Calculated properties

According to r²SCAN, a neutral Ag vacancy (site 6 of 7) in AuAg12Sn3 (Amm2) (32-atom cell) has a DOS near E_F (about ±0.4 eV) of 0.287 states/eV per atom.
At the LDA level, indium-site lead (Pb_In) in In2GaAl4P7 (Imm2) (1 of 4 replaced) (remark: doubtful) shows a net magnetic moment of the simulation cell (spin only) of 0.248 μ_B and a maximum atom-resolved spin moment of 0.030 μ_B.
At the r²SCAN level, FeCo5Zn2 (I4/mmm) shows a magnetic moment per atom of 1.34 μB/atom.
At the HSE12 level, a (100)-oriented film of CaAl2Te4 (~12 Å thick, indexed on the ordered crystal's axes) shows a CBM depth below vacuum of 3.59 eV.
At the GGA-PBEsol level, the neutral copper vacancy (V_Cu) in LiCuAl2Se4 (I-42m) (32-atom supercell) (remark: doubtful) shows a net magnetic moment of the simulation cell (spin only) of 0.036 μ_B and a maximum atom-resolved spin moment of 0.019 μ_B.
At the vdW-DF-cx level, Ru6IrAg (P4/mmm) shows a DOS near E_F (about ±0.4 eV) of 1.192 states/eV per atom.
At the SCAN+rVV10 level, a two-dimensional crystal of InGaS2Se (Cmc2_1) (3 layers thick) (remark: doubtful: the cell may not be fully relaxed) shows a valence band maximum below the vacuum level of 6.68 eV.
At the HSE level, phosphorus-site selenium (Se_P) (site 1 of 2) in In4P2AsSb (I-4) (1 of 10 replaced) shows a calculated widest gap in the density of states around E_F of 0.576 eV and a calculated HOMO-LUMO energy gap ΔE_HL of 0.000 eV.
According to r²SCAN+D3(BJ)-ATM, hafnium-site tantalum (Ta_Hf) in HfPtGa (P-62c) (1 of 12 replaced) has a substitution energy E_sub of 1.43 eV.
According to mBEEF, Ga2Al2NP3 (R3m) has a hole effective mass (harmonic mean over directions) of 0.305 m0.
According to GGA-PBEsol, the (001) surface of PbAl2TiO6 (C2/c) (11.1 Å film) has a surface energy γ of 0.99 J/m^2.
According to r²SCAN, the neutral silicon vacancy (V_Si) (site 3 of 3) in Ca2Pt3NiSi4 (P-4m2) (30-atom supercell) has an avg. 1NN radial relaxation around the defect (+ outward, − inward) of 0.125 Å and a maximum host-atom displacement of 0.356 Å.
According to AM05, neutral gold on the manganese site (Au_Mn) in MnAu5Al (P4/mmm) (relative to the pure elements, supercell of 28 atoms) (remark: doubtful: it includes the strain energy of another functional's geometry) has an E_f of -0.11 eV.
According to LDA, a (110)-oriented surface of RhIn2 (Fm-3m) (11.1 Å thick film) has a surface energy γ of 1.17 J/m^2.
At the HSE03 level, a sheet of BiSb3Se4Te2 (Cm) (3 layers) (remark: doubtful) shows a valence band maximum below the vacuum level of 5.57 eV.
At the rVV10 level, a two-dimensional crystal of Li2PdBr6 (P-31m) (3 layers thick) shows an energy of cleavage of 0.26 J/m^2.